MnCo (Pmma, No. 51) by LDA (VWN) → N(E) within ~0.2 eV of E_F 0.986 states/eV per atom, mean magnitude of the group velocity on the Fermi surface 2.802 10⁵ m/s
PbSnSe2 (P4/mmm, No. 123), -0.8% biaxial strain in the (001) plane by r2SCAN meta-GGA → cell parameter a 4.283 angstrom, unit cell dimension c 6.110 angstrom, volumetric mass density 7.170 g cm⁻³, mean distance to the closest neighbouring atom 3.028 angstrom, d_min(Pb–first shell) 3.028 angstrom, distance from lead to the furthest atom in its first coordination sphere 3.055 angstrom